LaLuO$_3$ (R$\bar{3}$, no. 148) by HSE06 -> mean atomic volume 16.1 Å³/atom
ZrNb$_2$Cl$_6$ (P$\bar{1}$, no. 2) by r²SCAN+rVV10 -> mean atomic volume 22.2 Å³/atom
LiBeVO$_4$ (I$\bar{4}$, no. 82) by r²SCAN+U -> bulk elastic modulus 63 GPa
LaOsO$_3$ (Pnma, no. 62) by r2SCAN -> enthalpy of formation -2.18 eV/atom
Be5TeS4 (P21) by HSE06 -> computed energy band gap 4.03 eV
MgZnSbN3 (Cmc21), (010) surface by r²SCAN+rVV10 -> E$_{vac}$ − E$_{VBM}$ 4.03 eV
CHS$_3$ (P2$_1$, no. 4) by r²SCAN+rVV10 -> enthalpy of formation -0.02 eV/atom
Cs$_5$RbPtTe$_2$(013) surface (Pnma, no. 62) by r²SCAN+rVV10 -> surface energy σ 0.32 J/m²
Sc$_5$Pd$_4$Pt$_5$ZnSn$_4$(110) surface (I$\bar{4}$, no. 82) by LDA -> work function 4.22 eV
garnet-type Mn$_3$Al$_2$Ge$_3$O$_{12}$ by r²SCAN+U -> mean atomic volume 10.5 Å³/atom
CaAl$_2$Te$_2$S$_2$ (R$\bar{3}$m, no. 166) by r2SCAN -> enthalpy of formation -1.29 eV/atom
Mn2RuIr3 (P4/mmm) by r2SCAN -> computed energy band gap 0.00 eV
YCu$_2$ScTe$_4$ (P2/m, no. 10) by HSEsol -> mean atomic volume 26.6 Å³/atom
LaNd3Ga4O12 (Pm) by r2SCAN -> mean atomic volume 11.6 Å³/atom
TlMg$_7$Zn$_6$Te$_7$Se$_7$ (R3, no. 146) by r2SCAN -> largest local moment 0.16 μB, saturation magnetization 0.00 T
Mg$_{11}$RuW$_{12}$O$_{48}$ (P2, no. 3) by r²SCANh -> computed energy band gap 1.96 eV
rhombohedral Zr2InCBi (No. 160) by r2SCAN -> area-averaged γ of the equilibrium crystal shape (ECS) 0.45 J/m², area fraction of the dominant facet family in the Wulff shape 70 %, Wulff shape flatness 4.61, elongation of the equilibrium crystal shape 1, equilibrium morphology sphericity 0.61, formation energy of a 5 nm nanoparticle -0.484 eV/atom
KLi6Ti8B24 (P6/mmm) by r2SCAN -> mean atomic volume 10.1 Å³/atom
LuBiS3 (P213) by r²SCAN+rVV10 -> total magnetic moment per atom 0.00 μ_B/atom
MgOsB$_2$ (Pnma, no. 62) by r2SCAN -> total magnetic moment per atom 0.00 μ_B/atom
Ga$_3$AsS$_3$ (Cm, no. 8) by r²SCAN+rVV10 -> mean atomic volume 21.4 Å³/atom
BaNi$_5$Ge$_3$ (Cmcm, no. 63) by r2SCAN -> mean atomic volume 15.5 Å³/atom
Ni$_2$TiSi$_2$O$_8$ (Pc, no. 7), element: Li by r²SCAN+U -> mean lithium binding energy at interstitial sites 2.72 eV, average lithium insertion voltage 2.72 V, volume expansion upon Li insertion 2.3 %, decomposition energy after filling with lithium (negative if stable) 47 meV atom⁻¹
Cu$_2$MgGeTe$_4$ (I$\bar{4}$, no. 82) by r2SCAN -> density 5.35 g/cm^3, decomposition energy ΔE$_d$ (compound minus competing phases) 39 meV atom⁻¹, cohesive energy 3.13 eV/atom
Cs$_3$BiS$_4$(210) surface (Pnma, no. 62) by r2SCAN -> surface energy σ 0.15 J/m²
NbMoTcS6 (P63/m), (0001) surface by r²SCAN+rVV10 -> E$_{vac}$ − E$_{VBM}$ 5.96 eV
Ag$_2$Ga$_2$TeSe$_3$ (C2, no. 5) by HSE06 with spin-orbit coupling -> E$_g$,dir − E$_g$ (HSE06+SOC) 0.00 eV, SOC-induced band gap narrowing (HSE06) 0.11 eV
Ge3MoTe3O2F16 (P1) by r²SCAN+rVV10 -> rigidity modulus 9 GPa, Young's modulus E 25 GPa
Ag3S2O7 (P-1), N on O's site by r²SCAN, against HSE06's band edges -> dopant acceptor ionisation energy from the valence-band edge 1.65 eV, depth ΔE of the deepest defect level from the closer of E$_c$ and E$_v$ 1.65 eV
KAg$_2$TaS$_4$ (Ama2, no. 40) by r2SCAN -> total magnetic moment per atom 0.00 μ_B/atom
Ni$_2$Pt (P2$_1$/m, no. 11) by r2SCAN -> enthalpy of formation -0.08 eV/atom
BaBeSiO$_2$F$_4$ (P2$_1$/m, no. 11) by HSE06 -> computed minimum direct band gap 7.41 eV